First-principles data

r2SCAN meta-GGA gives Ba2NO6H3 [P-62m] a formation enthalpy of -1.67 eV atom⁻¹.
r2SCAN meta-GGA predicts that laurionite-type lead hydroxyiodide has a formation enthalpy of -1.05 eV atom⁻¹.
r2SCAN meta-GGA gives YVOSe2 [C2/m] a formation enthalpy of -2.15 eV atom⁻¹.
r2SCAN+U predicts that Mo2La2O7 [I4_1/a] has a formation enthalpy of -2.92 eV atom⁻¹.
r2SCAN+rVV10 predicts that Sc2TeSe2 [Immm] has a formation enthalpy of -1.76 eV atom⁻¹.
r2SCAN meta-GGA predicts that Cr2Tb2C3 [C2/m] has a formation enthalpy of -0.35 eV atom⁻¹.
r2SCAN+rVV10 predicts that lead diselenide [Pa-3] has a formation enthalpy of -0.38 eV atom⁻¹.
r2SCAN meta-GGA gives KTe3O6F [R-3] a formation enthalpy of -1.42 eV atom⁻¹.
r2SCAN+rVV10 gives B2S2O9 [C2] a formation enthalpy of -1.78 eV atom⁻¹.
r2SCAN meta-GGA gives CrSrTeO6 [P-31c] a formation enthalpy of -2.06 eV atom⁻¹.
r2SCAN meta-GGA gives AgGeTeO6 [C2/c] a formation enthalpy of -1.08 eV atom⁻¹.
r2SCAN meta-GGA predicts that Li3IrH6 [Pnma] has a formation enthalpy of -0.53 eV atom⁻¹.
r2SCAN+rVV10 gives CdI2-type magnesium iodide a formation enthalpy of -1.22 eV atom⁻¹. Measurements on it find a formation enthalpy of -86.8 kcal/mol (298 K).
r2SCAN meta-GGA gives Bi2GdO4Br [P4/mmm] a formation enthalpy of -2.13 eV atom⁻¹.
r2SCAN meta-GGA gives Li2HfO3 [C2/c] a formation enthalpy of -3.01 eV atom⁻¹. Measurements on Li2HfO3 (C2/c) find a formation enthalpy of -1774 kJ/mol (monoclinic, 298 K).
r2SCAN+rVV10 gives FeKSe2 [C2/c] a formation enthalpy of -0.91 eV atom⁻¹.
r2SCAN meta-GGA gives rock-salt GaN [Fm-3m] a formation enthalpy of -0.18 eV atom⁻¹. In the lab, GaN (P63mc) shows a formation enthalpy of -160 kJ/mol.
r2SCAN meta-GGA predicts that Cu6CaO8 [Fm-3m] has a formation enthalpy of -1.03 eV atom⁻¹.
r2SCAN meta-GGA gives calcite-type AlBO3 [R-3c] a formation enthalpy of -2.96 eV atom⁻¹.
r2SCAN+rVV10 predicts that 3R-tantalum carbosulfide has a formation enthalpy of -1.08 eV atom⁻¹.
r2SCAN+U gives double perovskite Ca2MnReO6 [P21/c] a formation enthalpy of -2.59 eV atom⁻¹.
r2SCAN+rVV10 gives Pb2KBr5 [I4/mcm] a formation enthalpy of -1.30 eV atom⁻¹.
r2SCAN+rVV10 gives Bi2NaCs5 [P6_3/mmc] a formation enthalpy of -0.49 eV atom⁻¹.
r2SCAN+rVV10 predicts that BaSrAs2 [P-62m] has a formation enthalpy of -1.26 eV atom⁻¹.
r2SCAN+U predicts that SrCaCrNbO6 [Pc] has a formation enthalpy of -3.12 eV atom⁻¹.
r2SCAN meta-GGA gives Pb5Zr3Ti2O15 [Cmm2] a formation enthalpy of -2.63 eV atom⁻¹.
r2SCAN meta-GGA predicts that KMgH3 [Pm-3m] has a formation enthalpy of -0.36 eV atom⁻¹.
r2SCAN meta-GGA gives GaAuHf [P-6m2] a formation enthalpy of -0.57 eV atom⁻¹.
r2SCAN meta-GGA gives Sr2Cu2ZrS5 [C2/m] a formation enthalpy of -1.65 eV atom⁻¹.
r2SCAN meta-GGA predicts that Al2Ca3Si3O12 garnet has a formation enthalpy of -3.31 eV atom⁻¹. Experiment gives it a formation enthalpy of -6646.2 kJ/mol, or -3.4442 eV/atom (grossular, 298 K).
r2SCAN+U predicts that CaMn4Si5O15 [P-1] has a formation enthalpy of -2.85 eV atom⁻¹.
r2SCAN meta-GGA gives strontium copper oxychloride [I4/mmm] a formation enthalpy of -2.38 eV atom⁻¹.